compound & symmetry & system & experiment & method & remark & effective mass of electrons [m_0] \\
\hline
ordered Sr$_{0.875}$Ca$_{0.125}$TiO$_{3}$ & Pm$\bar{3}$m & -0.5% biaxial strain in the (111) plane & - & DFT (PBE) & - & 0.58 \\
KTaO3 & Pm-3m & - & electron mass 0.8 m_e (perovskite, density-of-states, Seebeck coefficient) & DFT (PBE) & - & 0.41 \\
Rb$_{3}$NbSe$_{4}$ & I$\bar{4}$2m & at 1.5 GPa & - & revTPSS & - & 1.15 \\
AlB$_{3}$P$_{4}$ & P$\bar{4}$3m & +3% uniaxial strain along [111] & - & PW91 & - & 0.37 \\
CaSc$_{2}$HfO$_{6}$ & P4/mmm & - & - & DFT (PBE) & - & 0.63 \\
InAl4P2As3 & R3m & +2% uniaxial strain along [0001] & - & PBE+D3(BJ) & - & 0.36 \\
Ga$_{2}$AlN$_{3}$ & Imm2 & +1% uniaxial strain along [010] & - & r2SCAN meta-GGA & - & 0.22 \\
cubic CsCdBr$_{3}$ & - & on the lattice of CsGeBr3 & - & r2SCAN meta-GGA & - & 0.19 \\
Ba$_{3}$ZrTi$_{2}$O$_{9}$ & Pmm2 & - & - & r2SCAN+rVV10 & - & 0.83 \\
LaLuO3 & P3m1 & - & - & RPBE & doubtful & 1.38 \\
half-Heusler LiCdP & F$\bar{4}$3m & - & - & revPBE & - & 0.07 \\
rutile SnO2 & P42/mnm & -0.8% biaxial strain in the (001) plane & unstrained SnO2 (P42/mnm): electron mass 0.3 m_e (density-of-states) & r2SCAN meta-GGA & - & 0.22 \\
GeSe$_{2}$ & Fdd2 & +2.25% biaxial strain in the (001) plane & - & DFT (PBE) & - & 0.57 \\
YIn$_{2}$BN$_{4}$ & I4/mmm & - & - & DFT (PBEsol) & - & 0.10 \\
ordered CdTe$_{0.5}$Se$_{0.5}$ & Cm & +1.5% uniaxial strain along [010] & - & DFT (PBE) & - & 0.05 \\
ordered Cd$_{0.5}$Hg$_{0.25}$Zn$_{0.25}$S & P3m1 & - & - & r2SCAN meta-GGA & - & 0.13 \\
ZrGe$_{3}$Si$_{2}$N$_{8}$ & Pm & - & - & DFT-LDA & - & 0.39 \\
ordered Cd$_{0.75}$Zn$_{0.25}$Se & P3m1 & -0.75% biaxial strain in the (0001) plane & - & DFT (PBEsol) & - & 0.06 \\
TiSi$_{2}$O$_{6}$ & C222 & - & - & DFT (PBE) & doubtful & 3.41 \\
ordered W$_{0.5}$Mo$_{0.5}$SSe & Cm & -0.75% biaxial strain in the (100) plane & - & r2SCAN+rVV10 & - & 0.60 \\
YGa$_{2}$Al$_{3}$N$_{6}$ & Cm & - & - & DFT (PBE) & - & 0.24 \\
TaNbO$_{5}$ & Pm & -2.25% uniaxial strain along [100], other dimensions held & - & GLLB-SC & doubtful & 0.70 \\
YSc2AlN4 & Cm & +1.5% biaxial strain in the (100) plane & - & DFT-LDA & doubtful: the gap is so narrow that the bands may be inverted & 0.26 \\
ordered CdBr$_{1.5}$I$_{0.5}$ & P$\bar{6}$m2 & - & - & TPSS & - & 0.17 \\
delta-GaSe & P63mc & - & GaSe (phase not stated): electron mass 0.17 m_e (in the basal plane, direct-gap conduction band minimum) & DFT-LDA & - & 0.10 \\
ordered In$_{0.5}$Ga$_{0.5}$AlO$_{3}$ & R3 & -1.5% uniaxial strain along [11-20] & - & DFT (PBE) & - & 0.30 \\
SnC & P6$_{3}$mc & +3% uniaxial strain along [1-100], other dimensions held & - & WC & - & 0.07 \\
half-Heusler TaFeSb & - & +3% uniaxial strain along [110] & - & DFT-LDA & - & 0.34 \\
ordered BaHf$_{0.25}$Zr$_{0.25}$Ti$_{0.5}$O$_{3}$ & Amm2 & -1% biaxial strain in the (100) plane & - & DFT (PBE) & - & 0.78 \\
ordered Ba$_{0.5}$Sr$_{0.5}$PbO$_{3}$ & Imm2 & - & - & WC & - & 0.44 \\
3R-MoS2 & R3m & - & MoS2 (P63/mmc): electron mass 0.85 m_e (approximate, electron-doped surface layer, density of order 1e13 cm-2, ARPES) & GFN1-xTB (tight binding) & doubtful: it relaxed to a cell whose proportions differ from the given one's by over 8% & 0.80 \\
Ca$_{2}$TiSnO$_{6}$ & P4/mmm & - & - & DFT (PBEsol) & doubtful & 0.63 \\